Simulation summary

At the vdW-DF2 level, Co₃Rh₂Ru₂ (112̄0) [R3m, rhombohedral] (3.9 Å film) shows a net magnetization of 0.9 Bohr magnetons per atom.
At the HSE06 level, CaFeNiSi₂ [I4̄m2, tetragonal] shows a mean density of states in a window of roughly ±0.4 eV centred on EF of 0.277 states/eV per atom.
At the r²SCAN level, a neutral O interstitial in Cl₆Cs₂PbPd [Fm3̄m, cubic] (40-atom cell) shows a maximum change in position of a host atom of 0.565 Å.
At the r²SCAN level, ScZrZn2 [Fm-3m] shows an a-axis lattice constant of 6.648 Å, a mass per unit volume of 6.034 g/cc, an avg. NN distance rNN of 2.879 Å and a minimum atomic pair distance r_min of 2.879 Å.
According to PBEsol, Co substituting for Pt in Sr5PtAg2 [P-1] (1 in 4) has an energy of substitution of 3.2 eV.
According to SG4, IrNb₂Si₂ [C2/m, monoclinic] has a mean density of states in a window of roughly ±0.4 eV centred on EF of 0.476 states/eV per atom.
At the HSE06 level, Ag₃Cu₃Ti₄ [Amm2, orthorhombic] (remark: not the ground state) shows a mean atomic volume of 16 Å^3/atom.
According to r²SCAN, CSi₂Sn (100) [Fmm2, orthorhombic] (12.8 Å film) has an avg. NN distance rNN of 1.955 Å, a separation of the film's two opposite outermost atomic planes of 11.68 Å and a minimum atomic pair distance r_min of 1.787 Å.
At the HSEsol level, the (100) surface of MgLaRhGe2 [I-4m2] (12.5 Å film) shows a calculated bandgap energy of 0.0 eV.
At the LDA level, MgMnSeTe [Pmm2, orthorhombic] shows a net magnetization of 1.2 Bohr magnetons per atom.
According to r²SCAN, a neutral P vacancy defect (site 4 of 6) in Al₄BGaP₆ [P1, triclinic] (24-atom cell) has an average outward displacement of the defect's nearest neighbors of -0.216 Å and a maximum change in position of a host atom of 0.308 Å.
According to r²SCAN, As₄NbTe₄V₃ [C2, monoclinic] has a mean density of states in a window of roughly ±0.4 eV centred on EF of 0.509 states/eV per atom, a degree of spin polarisation around EF of 48.41 %, a highest spin moment of any atom of 1.685 Bohr magnetons and a mixing enthalpy with respect to Immm NbAsTe and Immm VAsTe of -5.731 meV atom⁻¹.